Simulation summary

C at the O position adjacent to Lu at the Hf position in m-hafnia (ground-state structure at each charge state q) was studied in r²SCAN (remark: the supercell may bias an open shell's anisotropy; not checked against measurements), where its sensitivity of the defect formation energy to biaxial tensile strain in the (001) plane, charge state +2, electron chemical potential at the VBM equals -132 meV/% and its linear coefficient of E_f(ε) for uniaxial stress in the [100] direction, ε > 0 in tension, charge state +2, ε_F at the VBM equals -8 meV/%.
An N atom (in NO; bonded to O, and to C of the surface) of reacted NO (turned into CH3NO (with CH3 from the slab, on Si)) on a-SiO2 (4.1 Si-CH3/nm²) (adsorbed at a surface density of 0.69 × 10¹⁴ per cm²) was studied in r2SCAN ΔSCF on r2SCAN+rVV10 geometries (remark: its lab check passed, but had no case like this; one small patch, and a learned potential made the glass; other products may be lower; less sure, as electrons probably drifted into a level that the hole pulls down; about the mean of a spin-split line), where its E_B(N 1s) (adsorbate-free surface E_vac = 0, calibrated to one experimental line) equals 405.91 eV.
N at the O position adjacent to N at the O position in rock-salt magnesia (charge +3, spin 1/2, about C2v symmetry, nucleus: Mg with 5 O at 1.97 to 2.13 Å and 1 N at 2.17 Å, 2.17 Å from the atom with the most spin, mean of 2 alike) was studied in PBEsol on HSE06 geometries, where its ²⁵Mg quadrupolar coupling constant C_Q equals 1.55 MHz and its ∫(ρ↑ − ρ↓) dV over the atom's Voronoi cell equals 0.023 electrons.
Within r2SCAN+rVV10, the band of the antisymmetric deformation of CH3 bonded to N (mixed with the antisymmetric deformation of CH3 bonded to Si; the 2nd highest in wavenumber of 3 such; 2 modes per cell) at the reacting site after the step SiMe3(NMe2) → SiMe3* + NMe2* on Ru(0001) surface with a (2×2) overlayer of O in hcp hollows at 0.25 ML coverage (in-plane cell area of 1.0 nm²) (remark: such values missed their lab check in r2SCAN+rVV10; the product may have lower forms) is found to have an ω_harm (lowest mode of the band) of 1455 cm⁻¹ and a harmonic vibrational frequency of the band's highest mode of 1472 cm⁻¹.